Computed values

- Ga₈P₇As (space group R3), Ge at the P position (site 3 of 3), 1 in 14: HSE06 hybrid DFT calculated largest Eg near the Fermi energy 0.234 eV, calculated occupied-unoccupied gap 0.000 eV
- Rb₄Au₂SbBi (space group Amm2): RS-DDH calculated largest Eg near the Fermi energy 1.845 eV, calculated occupied-unoccupied gap 1.845 eV